First-principles data

intermetallic BaAlIn3 in #107 by GGA-PBEsol -> elastic constant C33 84.81 GPa, elastic constant C44 29.20 GPa, Drude plasma energy ħω_p averaged over directions 3.820 eV, Drude ħω_p (ab-plane component) 4.306 eV, ρ × λ (directional average) 29.99 10⁻¹⁶ Ω m², basal-plane ρλ 24.53 10⁻¹⁶ Ω m²
AlBN2 in #26, (100) in-plane biaxial strain of -3.6% by r²SCAN -> E_strain 47.03 meV per atom, mean in-plane stress σ∥ (positive = tensile) -26.20 GPa
TaNbAsP in #44 by r²SCAN -> unit cell dimension a 3.365 Å, lattice parameter b 3.413 Å, c lattice constant 11.59 Å, density ρ 9.476 g cm⁻³, mean nearest-neighbor separation 2.558 Å
Ta2MnVPt4 in Cmmm by HSE -> magnetic moment 0.53 μ_B/atom
Mg4S2SeTe in #121 by r²SCAN+rVV10 -> electron effective mass 0.29 mₑ
Ag4TiTe4 (silver titanium telluride) in #121, (110) in-plane biaxial strain of -1.5% by GGA-PBEsol (remark: without LO-TO splitting) -> top zone-centre optical mode 254 cm⁻¹
Ca5STe4 in I-4m2 by PET-OMAD-S (machine-learned potential) (remark: doubtful: the cell is unstable against strain in DFT) -> bulk modulus K 26 GPa
Si4GeC3 in P-43m, +0.8% biaxial strain in the (001) plane by HSE03 -> average volume per atom 12.8 Å3/atom
Cd3As2O8 in P-1, on the lattice of Cu3As2O8 by GGA-PBEsol -> wavenumber of the lowest-lying optical phonon at the Brillouin zone centre (negative if imaginary) -64.12 cm⁻¹
PbSi5C6 in #115 by GFN1-xTB (tight binding) -> bulk modulus K 186 GPa
TaMo2N3 (tantalum molybdenum nitride) in #155 by HSE12s -> bulk modulus K 397 GPa
InAl3N4 in Amm2, +3% biaxial strain in the (001) plane, other dimensions held by TASK -> theoretical E_gap 2.90 eV
MoVTe4 (molybdenum vanadium telluride) in #187, -3% [1-100] uniaxial strain by rVV10 -> average volume per atom 26.3 Å3/atom
BeCdSnSiP4 in #82 by CAM-B3LYP -> theoretical E_gap 4.12 eV
magnesium orthotitanate (Mg2TiO4) in #12, in the Mg2ZrO4 lattice by CAM-B3LYP -> theoretical E_gap 7.21 eV
SiGe in #95 by HSEsol -> theoretical direct band gap 0.902 eV